Simulation summary

We ran rev-vdW-DF2 on Zr2TeI2 (No. 160) and found that its ΔEf is -0.9 eV per atom.
We ran r2SCAN+rVV10 on Hg2SnSe4 (No. 82) and found that its K0 is 35 GPa.
We ran r2SCAN on a neutral Ni vacancy in Ni2Pd4GaSi5 (No. 31) (Ni-rich) and found that its formation energy E_f is 1.9 eV.
We ran r2SCAN on ZrIr (Pnma) and found that its net spin moment is 0.0 μB/atom.
When Na3As (P63/mmc) is calculated with r2SCAN+rVV10, the calculated bandgap energy is 0.7 eV.
We ran r2SCAN on the (210) surface of KLaTeO5 (Pnma) and found that its surface formation energy is 0.6 J/m^2.
When Li2HgAl2S5 (C2) is calculated with r2SCAN, the ΔEf is -1.2 eV per atom.
We ran r2SCAN on AgCu2PS4 (No. 31) and found that its G is 28 GPa and its elastic modulus is 75 GPa.
We ran r2SCANh on CuMg31Ti7NbN32 (No. 1) and found that its mean atomic volume is 12 Å³/atom.
We ran r2SCAN on a (001)-oriented surface of RbBaCaH3S (No. 129) and found that its surface formation energy is 0.1 J/m^2.
We ran r2SCAN+rVV10 on the (23-50) surface of AcAt3 (P63/m) (remark: perhaps lowered by a distortion) and found that its surface formation energy is 0.2 J/m^2.
We ran r2SCAN on Ag8MgAl7O16 (No. 166) and found that its K0 is 169 GPa.